{"compound": "Zn₂BaSb₂", "space_group": "P-3m1", "system": "(11-20) facet, 9.1 Å thin film", "method": "HSE06 hybrid DFT", "theoretical Eg^dir [eV]": 1.414}
{"compound": "GeSiN₂O", "space_group": "Cc", "system": "(010) facet, 8.5 Å thin film", "method": "DFT (PBEsol)", "theoretical Eg^dir [eV]": 2.301}
{"compound": "Al₂InP₂As", "space_group": "Cm", "system": "(010) facet, 10.0 Å thin film", "method": "HSEsol", "theoretical Eg^dir [eV]": 1.936}
{"compound": "strontium trisulfide", "space_group": "Aea2", "system": "(100) facet, 13.5 Å thin film", "method": "HSE06 hybrid DFT", "theoretical Eg^dir [eV]": 2.194}
{"compound": "Zn₂YbAs₂", "space_group": "P-3m1", "system": "(11-20) facet, 6.2 Å thin film", "method": "HISS", "theoretical Eg^dir [eV]": 1.121}
{"compound": "InCdAsS", "space_group": "R3m", "system": "(11-20) facet, 8.5 Å thin film", "method": "HISS", "theoretical Eg^dir [eV]": 2.336}
{"compound": "KLiZnTe2", "space_group": "C2/m", "system": "(100) surface, 12.0 Å film", "method": "TASK", "theoretical Eg^dir [eV]": 3.161}
{"compound": "magnesium boron nitride", "space_group": "P4/mmm", "system": "(110) facet, 6.5 Å thin film", "method": "r2SCAN meta-GGA", "theoretical Eg^dir [eV]": 1.482}
{"compound": "Al₂In₂PAs₃", "space_group": "P3m1", "method": "DFT (PBEsol)", "theoretical Eg^dir [eV]": 0.509}
{"compound": "Sr₂ZnPBi", "space_group": "Cmc2₁", "system": "(100) facet, 8.8 Å thin film", "method": "DFT (PBEsol)", "theoretical Eg^dir [eV]": 0.558}
{"compound": "Sn₃Ge₂S₅Se₅", "space_group": "Cm", "method": "r2SCAN+D3(BJ)", "theoretical Eg^dir [eV]": 0.678}
{"compound": "LaPTe", "system": "(010)-oriented film, ≈8-Å-thick layer with the outermost Te substituted by Se, indices in the ordered crystal's lattice basis", "method": "HISS+SOC", "theoretical Eg^dir [eV]": 0.419}
{"compound": "Ge₉C", "space_group": "Cm", "system": "(010) facet, 3.9 Å thin film", "method": "HSE06 hybrid DFT", "remark": "doubtful", "theoretical Eg^dir [eV]": 0.448}
{"compound": "thorium disulfide", "space_group": "Fm-3m", "method": "PBEsol+SOC", "theoretical Eg^dir [eV]": 2.499}
{"compound": "GaScN₂", "space_group": "R-3m", "method": "sX-LDA", "theoretical Eg^dir [eV]": 3.913}
{"compound": "NbLaNaKO₅", "space_group": "P4/nmm", "system": "(100) facet, 11.5 Å thin film", "method": "DFT (PBEsol)", "theoretical Eg^dir [eV]": 3.030}